| compound | symmetry | system | functional | remark | result |
|---|---|---|---|---|---|
| arsenic(III) selenide | C2/m | carbon interstitial, at the chemical-potential limit giving the lowest formation energy, Δμ(C) = 0 eV (elemental reference) | r²SCAN+rVV10 with HSE06 band edges | a lower state may be missing; not checked against measurements | ΔE_f(q = +4) with the Fermi energy at the VBM 2.33 eV; ΔE_f(q = +2) with the Fermi energy at the VBM 2.30 eV; ΔE_f(q = +1) with the Fermi energy at the VBM 2.98 eV; ΔE_f(q = 0) with the Fermi energy at the VBM 3.36 eV; ΔE_f(q = -1) with the Fermi energy at the VBM 3.81 eV; ΔE_f(q = -2) with the Fermi energy at the VBM 4.15 eV |
| gas-phase reaction Si3H8 → SiH2(SiH3) + SiH3 | - | - | a collision-limit estimate on r²SCAN-D4//PBE0-D3(BJ) | not checked against measurements | log₁₀ of the upper-bound high-pressure-limit rate coefficient in s⁻¹ at 200 °C -13.4; log₁₀ of the upper-bound high-pressure-limit rate coefficient in s⁻¹ at 300 °C -7.8; log₁₀ of the upper-bound high-pressure-limit rate coefficient in s⁻¹ at 400 °C -3.9 |
| bare cobalt(0001) | - | reaction CoCp2 → C10H9Co* + H* (by C-H scission; CoCp2 = bis(cyclopentadienyl)cobalt) at a full inhibitor layer of acetylacetone (enol) (bound by Hacac → C5H7O2* + ½ H2; 2.7 per nm²), less one molecule per cell,, at a gas pressure of 10 Pa, in a 1.47 nm² simulation cell | transition-state theory on rev-vdW-DF2//r²SCAN+rVV10 | not checked against measurements; its electronic state is in doubt; with estimated vibrations | Arrhenius activation energy at 250 °C, relative to the adsorbed state 0.51 eV; base-10 logarithm of the unimolecular rate constant from the adsorbed state in s⁻¹ at 250 °C 8.1; log10(k_rev/s⁻¹) at 250 °C 6.0; log10 of the reactive sticking probability at 250 °C 0.0 |
| a-InGaO (In:Ga = 1:2) | - | O atom (bonded to 1 In and 3 Ga; to 1 In and 2 Ga without the defect; 2.47 Å from the defect) at interstitial H (charge -1; as H on metal; nearest metals In at 1.9 Å, In at 1.9 Å, Ga at 2.7 Å, Ga at 2.8 Å and Ga at 3.3 Å) | LAK on r²SCAN geometries | such values missed their lab check; a learned potential made the glass; usually not the lowest form at this charge | ¹⁷O NMR quadrupolar coupling parameter C_Q 2.54 MHz |
| decomposition of adsorbed SiI2CH2CHCH2 to adsorbed CH2CHCH2 and adsorbed SiI2 on Co/Si-terminated CoSi(100) | - | - | RPBE//rev-vdW-DF2 | a pose with a barely broken bond is lower; close to its periodic image, so may depend on the cell's size | activation energy from the adsorbed reactant 0.77 eV |
| reaction [Ge(OH)6]²⁻ + C2H4O2 ⇌ [Ge(C2H3O2)(OH)5]²⁻ + H2O in aqueous solution | - | ligand, in any protonation state: acetate | ωB97M-V/SMD//B3LYP-D4 with no outer waters | not checked against measurements, and ωB97M-V/SMD's mean absolute error on binding constants is 8.1 log units | log K_eq at 25 °C 6.9; standard reaction Gibbs energy at 25 °C -39.4 kJ mol⁻¹ |
| SiI3 on the Si-terminated C49-TiSi2(021) surface (a < c < b) | - | - | rev-vdW-DF2 | the surface itself rearranges; an adsorbate has partly split; some starts fell apart, so it may be short-lived | net Bader charge of the adsorbate -0.61 e; adsorption-induced work function change at a coverage of one adsorbate per 1.36 nm² 0.06 eV; highest harmonic wavenumber of the adsorbate 281 cm-1 |
| bare W(110) | - | bis(tert-butylimido)bis(dimethylamido)molybdenum adsorbed on a full inhibitor layer of acetic acid (bound by AcOH → C2H3O2* + ½ H2; 7.4 per nm²), less one molecule per cell,, 1.48 nm² cell | r²SCAN+rVV10 | not checked against measurements | non-dissociative adsorption energy (negative if bound) -0.61 eV |
| clean GaN(0001)-(2×2) with Ga adatoms | - | reaction CH4(g) → CH3* + H* (dissociative adsorption; CH3 goes to the Ga rest atom and H to the Ga adatom) at an adatom and the nearest rest atom (bare Ga and bare Ga), lateral cell area of 1.05 nm² | rev-vdW-DF2//r²SCAN+rVV10 | r2SCAN+rVV10 missed its lab check on barriers | activation barrier from the adsorbed state 1.14 eV; relative energy of the transition state (zero = separated reactants) 1.02 eV; energy barrier of the reverse step 1.76 eV; overall reaction barrier, maximum energy rise from any state to a subsequent state 1.14 eV |
| perovskite SrSnO3 | - | (001) film at +3% biaxial strain, space group Pnma, pseudocubic axes a ≤ b, single domain at 0 K and fixed strain | DFT-LDA | not checked against measurements | mean static relative permittivity 18.2; out-of-plane ε(0) 15.9; static κ along the a axis 19.3; zero-frequency dielectric constant for E ∥ b 19.3; static permittivity ε_c 15.9 |
| amorphous In-Ga-Zn-O (In:Ga:Zn = 5:1:3) | - | O atom (neighbours Zn at 2.01 Å (which has 4 O), In at 2.12 Å (3 O), In at 2.16 Å (5 O), In at 2.34 Å (6 O); 2.65 Å from the defect) at an O vacancy holding two H (charge 0; as two H on metals; the missing O was bonded to 3 In and 1 Ga; nearest metals Ga at 1.9 Å, In at 2.3 Å, In at 2.3 Å, In at 2.4 Å and In at 3.5 Å) | HSE06 on r²SCAN geometries | such values missed their lab check; a learned potential made the glass | ¹⁷O NMR quadrupolar coupling parameter C_Q 3.36 MHz; electric-field-gradient (EFG) asymmetry η 0.01 |
| gas-phase dissociative ionization e⁻ + Ru(PhEt)(dmbd) → Ru(PhEt) + dmbd⁺ + 2 e⁻ | - | PhEt: ethylbenzene, dmbd: 2,3-dimethylbutadiene | r²SCAN-D4//ωB97X-D3(BJ) | not checked against measurements; the double hybrid and the other functionals disagree | thermochemical threshold at 0 K 11.95 eV |
| gas-phase ion-pair formation e⁻ + TaMeCl → TaCl⁺ + CH3⁻ + e⁻ | - | - | ωB97M-V//ωB97X-D3(BJ) | not checked against measurements; a ground state's spin is unsure | thermochemical threshold at 0 K 10.43 eV |
| amorphous In-Ga-Zn-O (In:Ga:Zn = 2:1:1) | - | O atom (bonded to 3 In and 1 Zn; 3.13 Å from the defect) at interstitial H (charge -1; as H on metal; nearest metals Zn at 1.7 Å, In at 2.0 Å, Ga at 2.7 Å, In at 3.2 Å and In at 3.3 Å) | r2SCAN meta-GGA | not checked against measurements; a learned potential made the glass; usually not the lowest form at this charge; without the cell's charged background, about 0.2 eV higher per unit of positive charge; with the core hole its sign may differ | initial-state oxygen 1s core-electron binding energy minus its mean value in the film without defects 0.00 eV; O 1s binding energy shift without final-state effects, relative to the same atom in the absence of the defect -0.11 eV |
| gaseous Zn(NEtMe) | - | name: (ethylmethylamido)zinc | ωB97M-V//ωB97X-D3(BJ) | not checked against measurements | IP_vert 7.41 eV; vertical electron affinity 1.14 eV; adiabatic EA 1.38 eV; vertical detachment energy (VDE) of the anion 1.65 eV |
| gas-phase reaction CuCp + H2O → Cu(OH) + CpH | - | - | PBE0-D3(BJ) | not checked against measurements | molar enthalpy of reaction, Δ_rH_m, at 298 K 69.4 kJ mol⁻¹; ΔrS(298 K, 1 bar) 26 J/(mol K) |
| α-titanium | P6_3/mmc | diffusion of the Ga_Ti-V_Ti complex, path: the lowest for long-range travel within one plane | RPBE | a rival form or path lies close; the same calculation in PBEsol missed its lab check | migration volume (positive if pressure raises the barrier) 2.6 Å³; dE_m/dε for in-plane biaxial strain, (001) plane (ε > 0 in tension) -72 meV/%; lower limit over orientations of the slope of hopping barrier versus tensile strain, uniaxial loading along [100] -60 meV/%; maximum strain derivative of the migration barrier over orientations, uniaxial stress along [100] (tensile strain positive) 54 meV/% |
| B2 LaIn | - | after r2SCAN structural relaxation | r2SCAN meta-GGA | the lattice has imaginary phonons at 295 K in one or more functionals | areal ballistic conductance for transport normal to the (001) plane 0.228 ×10¹⁵ S/m²; areal ballistic conductance for transport normal to the (110) plane 0.233 ×10¹⁵ S/m²; areal ballistic conductance for transport normal to the (111) plane 0.228 ×10¹⁵ S/m² |
| pristine MgO(100) | - | etch step CH3Cl(g) → CH3 (on 1 O) + Cl (on 1 Mg) (CH3Cl breaking its C-Cl bond), 1.41 nm² slab model | transition-state theory on HSE06-D3(BJ)//r²SCAN+rVV10 | not checked against measurements | log₁₀ of the barrier-crossing rate (s⁻¹ per free site) from the gas phase at 25 °C and 1 Torr -20.8; log₁₀ of the barrier-crossing rate (s⁻¹ per free site) from the gas phase at 250 °C and 1 Torr -10.7; log₁₀ of the barrier-crossing rate (s⁻¹ per free site) from the gas phase at 600 °C and 1 Torr -5.1; common logarithm of the rate coefficient in s⁻¹ for crossing the barrier from the adsorbed state at 25 °C -18.2; common logarithm of the rate coefficient in s⁻¹ for crossing the barrier from the adsorbed state at 250 °C -5.1; common logarithm of the rate coefficient in s⁻¹ for crossing the barrier from the adsorbed state at 600 °C 1.9 |
| amorphous Si3N4 with 4.3 NH2 and 4.3 NH per nm² | - | (cyclopentadienyl)tris(dimethylamido)hafnium adsorbed on a full inhibitor layer of CF3COOH (bound by CF3COOH + NH2* → C2O2F3* + NH3; 3.4 per nm²), 1.16 nm² cell | r²SCAN+rVV10 | one patch of a glass that a learned potential made; the slab has a lower form | shortest Hf–F distance between the molecule and an inhibitor (Hf in the molecule, F in the inhibitor) 3.36 Å; height of the precursor Hf atom above the topmost heavy atom of the undisturbed layer 0.8 Å; q_Bader of the adsorbed molecule 0.07 e |
| the gas-phase dissociative ionization e⁻ + AlH3(NHMe2) → AlH2(NHMe2)⁺ + H + 2 e⁻ | - | - | PBE0-D3(BJ)//ωB97X-D3(BJ) | not checked against measurements | thermochemical threshold at 0 K 8.93 eV |
| rutile germanium oxide | - | nitrogen dopant on an oxygen site | HSE06 hybrid DFT | - | r_min(N–Ge), charge state q = 0 1.91 Å; distance of the N atom from the lattice site, charge 0 0.02 Å; r_min(N–Ge), charge state q = -1 1.82 Å; distance of the N atom from the lattice site, charge -1 0.00 Å |
| gaseous PdOCl | - | name: chlorooxopalladium | binary-encounter-Bethe (BEB) theory on Hartree-Fock orbitals with an ωB97M-V threshold | not checked against measurements; its ionization threshold is unsure; Hartree-Fock's electronic state may differ from DFT's | Maxwell-averaged electron ionisation rate coefficient ⟨σv⟩ at T_e = 2 eV 2e-16 m³/s; Maxwell-averaged electron ionisation rate coefficient ⟨σv⟩ at T_e = 3 eV 1.8e-15 m³/s; Maxwell-averaged electron ionisation rate coefficient ⟨σv⟩ at T_e = 5 eV 1.2e-14 m³/s; Maxwell-averaged electron ionisation rate coefficient ⟨σv⟩ at T_e = 10 eV 6.3e-14 m³/s |
| HfO2 | P42/nmc | N on O's site, with the pure elements as reservoirs | r²SCAN with HSE06 band edges | not checked against measurements | ΔH_f (E_F = E_VBM + E_g/2) 4.19 eV; stable charge state q at midgap E_F -1 e |